Within r2SCAN+rVV10, vanadium replacing zirconium (site 2 of 2) in Lu₄Zr₃O₁₂ [P1̄] (1 in 6) is found to have a net spin moment of the cell of 1 μB and a largest spin moment on one atom of 0.835 μB. Within DFT-PBEsol, Ge substituting for Si (next to 8 Fe and 2 Si) in Fe5Si3 [I4/mcm] (1 in 12) is found to have a density of states within about 0.4 eV of the Fermi level of 0.876 states/eV per atom, a spin polarisation near the Fermi level of -34.95 %, a net spin moment of the cell of 30.44 μB and a largest spin moment on one atom of 1.869 μB. A neutral N vacancy (site 1 of 2) in Hf8Al4CN3 [P-3m1] (48-atom cell, from the pure elements) was studied in PET-OMAD-S (machine-learned potential), where its formation energy equals 4.25 eV. Within DFT-HSE06, lithium replacing magnesium (LiMg) in MgLaPd₄In₂ [R3̄m] (1 in 4) is found to have a substitution energy of 0.34 eV. Ba₂SrAu [P4/mmm] was studied in DFT-HSE06, where its density of states within about 0.4 eV of the Fermi level equals 0.891 states/eV per atom. The (100) surface of MnCoNi2 [I4/mmm] (5.2 Å film) was studied in DFT-PBEsol, where its density of states within about 0.2 eV of the Fermi level equals 1.357 states/eV per atom, its spin polarisation near the Fermi level equals -23.15 % and its largest spin moment on one atom equals 3.640 μB. Within HSE12s+SOC, a (112̄0)-oriented surface of Bi₂AsS [R3̄m] (4.0 Å film) is found to have a computed band gap of 0.00 eV. A neutral strontium vacancy (VSr) (site 2 of 5) in Sr₁₁Ca [P4/mmm] (24-atom cell, Sr-rich) was studied in SevenNet-l3i5 (machine-learned potential), where its formation energy equals 0.25 eV. Within DFT-r2SCAN, the (010) surface of W2Si [Fddd] (6.3 Å film) is found to have a work function of 4.29 eV. A (100) surface slab of TaRu₂Ge (about 8 Å thick (on the ordered crystal's own axes), with Os for the outermost Ru) was studied in DFT-r2SCAN, where its density of states within about 0.2 eV of the Fermi level equals 0.609 states/eV per atom. PdCoGe [P4/nmm] was studied in DFT-r2SCAN, where its lattice constant a equals 3.593 Å, its lattice constant c equals 6.300 Å, its density equals 9.718 g/cm³, its mean distance to the nearest neighbour equals 2.400 Å and its mean distance from Co to its 8 nearest neighbours equals 2.453 Å. Within SevenNet-l3i5 (machine-learned potential), the (10-11) surface of La4Ga2Al [R-3m] (13.3 Å film) is found to have a surface energy of 0.59 J/m2. Within DFT-PBEsol, LiGdO₂ [Pnma] is found to have a computed band gap of 3.35 eV. Within DFT-PBEsol, a neutral O vacancy in CaCu6O8 [Fm-3m] (30-atom cell) is found to have a density of states within about 0.4 eV of the Fermi level of 0.500 states/eV per atom. Within DFT-PBEsol, CoPtCu₃ [Cm] is found to have a computed band gap of 0.00 eV. NbMo [Pm3̄m] was studied in DFT-PBEsol, where its density of states within about 0.4 eV of the Fermi level equals 0.666 states/eV per atom.